DFT results

monoclinic In6GaAs7 (Cm)
functional: hybrid DFT (HSE06)
calculated widest DOS gap near the Fermi level EF: 0.332 eV
calculated gap between the highest occupied and lowest unoccupied levels: 0.332 eV

6R-tantalum disulfide, substitutional Cr impurity at the Ta site (Cr_{Ta}) (site 1 of 2), 1 in every 8 substituted
functional: DFT (PBEsol)
DOS near EF (about ±0.4 eV): 0.462 states/eV per atom
spin polarisation in the vicinity of the Fermi level: -3.79 %
cell spin magnetic moment: 2.77 μB
largest local spin magnetic moment μ_spin: 2.857 μB

trigonal CoAg3Cu2 (P3m1), (11-20) surface plane, 5.4-Å-thick slab
functional: DFT (r2SCAN)
remark: doubtful
spin polarisation in the vicinity of the Fermi level: -23.61 %

In3GaN2As2 (Cmm2), neutral N vacancy, 32-atom cell
functional: DFT (r2SCAN)
average nearest-neighbor outward relaxation at the defect site: 0.197 Å
maximum change in position of a host atom: 0.890 Å